Simulation summary

compound	space group	case	theory	phonon frequency at which cumulative κ_lat reaches 50% of the total [1/cm]	phonon frequency at which cumulative κ_lat reaches 90% of the total [1/cm]
ScCuAgF6	C2/c, #15	300 K	r²SCAN	43	232
LiKSe	P4/nmm, #129	300 K	r²SCAN	71	122
Ga2ZnTeSe3	P1, #1	600 K	r²SCAN+rVV10	38	71
V2O3	P-1, #2	300 K	r²SCAN+U	94	253
Mg4B6O12Se	I-43m, #217	300 K	r²SCAN	79	280
brannerite-type V2MgO6	-	300 K	r²SCAN	109	542
Sn3Mg2O8	C2/m, #12	300 K	r²SCAN	64	164
Al2Nb3C	P4132, #213	600 K	r²SCAN	91	170
RuAlBiO6	P42nm, #102	300 K	r²SCAN	65	187
Ta2O5	C2/m, #12	300 K	r²SCAN	93	290
CrFeMgO4	P4122, #91	300 K	r²SCAN+U	75	136
VCr2S4	C2/m, #12	600 K	r²SCAN	80	165
TiCa2O4	Pnma, #62	600 K	r²SCAN	73	184
Ga4CdSb4S	R3m, #160	300 K	r²SCAN+rVV10	36	83
Sn2CaO5	Cmcm, #63	300 K	r²SCAN	70	298
IrPtCaO6	P-31c, #163	300 K	r²SCAN	88	150